1. tetragonal Ag3 Sb1 Te4 (space group #121): DFT-r2SCAN (remark: without LO-TO splitting) highest phonon wavenumber at q = 0 (without LO–TO splitting) 173 cm^-1
2. tetragonal Si7 Sn1 (space group #115), +1% biaxial strain parallel to (001): DFT (LDA) computed smallest valence-to-conduction band gap at the same k-point 0.261 eV
3. Al3As2Sb (space group I-4m2): DFT-PBEsol S-wave velocity of the polycrystalline material 2.989 km s⁻¹, θD^el 339.0 K
4. rhombohedral Al3 In1 P3 Sb1 (space group #160): DFT-r2SCAN effective mass of electrons 0.34 m_0
5. orthorhombic C1 Ge1 Sn2 (space group #42): DFT-r2SCAN formation energy from the elements 0.57 eV per atom
6. Na2LaBiS4 (space group P2/m): DFT-PBEsol volume 24.1 Å^3/atom
7. tetragonal As2 Co2 K1 (space group #139): DFT-r2SCAN electronic DOS in a window of about ±0.2 eV centered on the Fermi energy 0.411 states/eV per atom, ħω_p (directional average) 3.159 eV, in-plane Drude plasma frequency 3.723 eV, ωp ∥ c 1.493 eV, direction-averaged ρλ 23.15 10⁻¹⁶ Ω m², ρ0λ within the basal plane 16.51 10⁻¹⁶ Ω m²
8. cubic Au3 Ta1 Te4 (space group #215), fixed Ag₃TaTe₄ cell: DFT (LDA) computed bandgap energy 0.59 eV
9. rhombohedral Al1 Ga1 La2 O6 (space group #148): DFT-PBEsol (remark: without LO-TO splitting) highest phonon wavenumber at q = 0 (without LO–TO splitting) 729 cm^-1
10. tetragonal Cd1 Cs2 H4 (space group #139): WC softest optical mode frequency at q = 0 (negative if unstable) 26.64 cm^-1
11. Ba2Cu2In (space group Immm): PET-MAD-S 1.6 (machine-learned potential) (remark: without LO-TO splitting) highest phonon wavenumber at q = 0 (without LO–TO splitting) 121 cm^-1
12. rhombohedral Cd1 Hg4 S2 Se3 (space group #160): DFT-PBEsol softest optical mode frequency at q = 0 (negative if unstable) 17.40 cm^-1
13. rhombohedral B2 O6 Pb1 Sn1 (space group #148): DFT-HSE06 computed smallest valence-to-conduction band gap at the same k-point 5.619 eV, hole conductivity effective mass (directional harmonic mean) 1.778 m_0, GH 50.56 GPa, E_VRH 132.9 GPa, single-crystal elastic constant C11 254.2 GPa, single-crystal elastic constant C12 90.65 GPa
14. triclinic Mg5 S2 Se2 Te2 Zn1 (space group #1): DFT-HSE06 lattice parameter a 7.282 Å, b-axis lattice constant 7.283 Å, cell parameter along the c axis 7.340 Å, volumetric mass density 3.450 g/cm³, average distance from each atom to its closest neighbor 2.505 Å
15. tetragonal B2 C1 Ir2 La1 (space group #139): DFT-PBEsol (remark: without LO-TO splitting) highest phonon wavenumber at q = 0 (without LO–TO splitting) 1207 cm^-1
16. hexagonal C1 Nb1 Sn1 Ti1 (space group #187): DFT (LDA) formation energy from the elements -0.67 eV per atom
17. monoclinic Be4 S1 Te3 (space group #6): r2SCAN+D3(BJ) effective mass of electrons 0.44 m_0
18. tetragonal Se1 Ta2 (space group #129), uniaxial strain ε = -0.8% along [110]: MN15-L electronic DOS in a window of about ±0.2 eV centered on the Fermi energy 0.624 states/eV per atom
19. monoclinic Co1 Cu1 Fe3 (space group #10): DFT-PBEsol volume 11.0 Å^3/atom
20. perovskite KZnF3 (space group Pm-3m), at 20 GPa: DFT-HSE06 computed bandgap energy 6.88 eV
21. trigonal Pt1 Se6 Sn1 Ti1 (space group #156): rev-vdW-DF2 volume 23.7 Å^3/atom
22. hexagonal Ga1 In1 O7 Zn4 (space group #194), uniaxial strain ε = +3% along [1-100]: DFT-PBEsol (remark: doubtful) εs 11.5
23. tetragonal Br2 Cl4 Cs2 Mn1 (space group #139): rSCAN net spin moment 0.33 μ_B/atom
24. Ti4W (space group I4/m): EAM (force field) softest optical mode frequency at q = 0 (negative if unstable) 137.6 cm^-1
25. In2AlGa3As4Sb2 (space group Cm): DFT-r2SCAN volumetric mass density 5.208 g/cm³, average distance from each atom to its closest neighbor 2.538 Å, lattice parameter a 18.44 Å, b-axis lattice constant 4.230 Å, cell parameter along the c axis 8.487 Å, β (conventional cell) 103.6 °
26. orthorhombic B2 Fe1 Mn3 (space group #42), +2% biaxial strain parallel to (001): PET-OMat-S (machine-learned potential) softest optical mode frequency at q = 0 (negative if unstable) 157.3 cm^-1
27. hexagonal Ir1 Nb1 Ru1 (space group #194): DFT-HSE06 computed bandgap energy 0.00 eV
28. monoclinic Pb6 S1 Se5 (space group #12): DFT-r2SCAN computed bandgap energy 0.67 eV
29. orthorhombic Al1 As4 Ga1 In2 (space group #25): PET-MAD-S 1.6 (machine-learned potential) directionally averaged lattice thermal conductivity κL at 300 K 16.71 W/mK, average lattice thermal conductivity of the isotopically pure crystal at 300 K 16.79 W/mK
30. half-Heusler TiPtGe (space group #216), -3% biaxial strain parallel to (110): DSH+SOC computed bandgap energy 1.19 eV
31. tetragonal Hf2 In1 Mo1 (space group #123): DFT-HSE06 electronic DOS in a window of about ±0.2 eV centered on the Fermi energy 0.380 states/eV per atom, average electron speed at the Fermi level 5.200 10⁵ m/s, GH 60.91 GPa, E_VRH 158.3 GPa, single-crystal elastic constant C11 231.2 GPa, single-crystal elastic constant C12 93.64 GPa
32. RePtMo2S8 (space group P-6m2): rVV10 volumetric mass density 6.062 g/cm³, average distance from each atom to its closest neighbor 2.445 Å, lattice parameter a 3.283 Å, cell parameter along the c axis 24.34 Å, mean bond length between the Re site and its 6 nearest neighbours 2.419 Å